We ran HSE06 hybrid DFT on BaCuSn$_{3}$ (I4mm, No. 107) (remark: without LO-TO splitting) and found that its highest zone-center phonon frequency is 166 cm-1.
When Zr$_{4}$InSiN$_{2}$ (P-6m2, No. 187) is calculated with DFT (PBEsol), the volume is 16.1 Å³/atom.
We ran DFT (PBEsol) on BaPb$_{2}$S$_{3}$ (P-3m1, No. 164) and found that its mean electron effective mass is 0.23 m_e.
When AuInSTe (Cc, No. 9) is calculated with HSE06 hybrid DFT, the calculated smallest direct gap is 2.883 eV.
We ran DFT (PBEsol) on In$_{3}$Al$_{2}$AsSb$_{4}$ (R3m, No. 160) (-2% biaxial strain in the (10-10) plane) and found that its lowest optical phonon at the zone centre (negative if imaginary) is 24.39 cm⁻¹.
When Ga$_{3}$AlPSb$_{3}$ (R3m, No. 160) is calculated with DFT (PBEsol) (remark: without LO-TO splitting), the highest zone-center phonon frequency is 415 cm-1.
When Na$_{2}$NiZnO$_{4}$ (P2/m, No. 10) (+2.4% uniaxial strain along [100]) is calculated with SOGGA, the volume is 10.2 Å³/atom.
When V$_{2}$PdCu (P4/mmm, No. 123) is calculated with MACE-MPA-0 (machine-learned potential), the formation energy is -0.01 eV/atom.
We ran DFT (PBEsol) on CsPO$_{3}$ (Immm, No. 71) and found that its volume is 21.5 Å³/atom.
We ran DFT (PBEsol) on alpha-V$_{2}$O$_{5}$ (Pmmn, No. 59) (+1% biaxial strain in the (001) plane) (remark: doubtful: two programs disagree under PBEsol) and found that its static dielectric constant is 20.3. Experimentally, unstrained V2O5 (Pmmn) has a static permittivity of 14.
We ran r2SCAN meta-GGA on NaYRuH6 (F-43m) (remark: without LO-TO splitting) and found that its highest zone-center phonon frequency is 1892 cm-1.
When LiGeAs (R-3m, No. 166) is calculated with rVV10, the formation energy is -0.28 eV/atom.
We ran DFT (PBEsol) on Cu$_{4}$Zn$_{2}$Si$_{2}$Se$_{5}$S$_{3}$ (P1, No. 1) (+2.25% shear strain between [001] and [100]) and found that its calculated smallest direct gap is 0.829 eV.
When SiGe (P4$_{3}$22, No. 95) (+2.4% uniaxial strain along [001]) is calculated with WC, the energy relative to the unstrained cell is 4.195 meV/atom and the uniaxial stress, positive in tension is 2.592 GPa.
We ran r2SCAN meta-GGA on Ca$_{4}$N$_{2}$ClI (P-6m2, No. 187) (-1% uniaxial strain along [11-20]) (remark: without LO-TO splitting) and found that its highest zone-center phonon frequency is 498 cm-1.
We ran DFT (PBEsol) on Sc$_{3}$Pd$_{2}$Ni (P4/mmm, No. 123) (-2% uniaxial strain along [110]) and found that its density of states within about 0.2 eV of the Fermi level is 0.632 states/eV per atom and its uniaxial stress, positive in tension is -2.411 GPa.